Calculated properties

formula	case	method	remark	stable charge with the Fermi level at the VBM of amorphous ZrO2 [e]	stable charge with the Fermi level at the CBM of amorphous ZrO2 [e]
extra H atom at an interstitial site near the amorphous ZrO2/amorphous SiO2 interface	on the a-SiO2 side, 1.3 Å from interface 1, bonds: 1 O at charge +1, 1 Si at charge -1	r²SCAN	one site in one model; shallow levels aren't counted; its depth differs with its charge	1	-1
V_O near the a-ZrO2/a-Al2O3 interface	3.0 Å deep in the a-Al2O3 layer measured from interface 1, bonded to 3 Al	HSE06	one site in one model; shallow levels aren't counted; a lower structure may be missing	2	0.00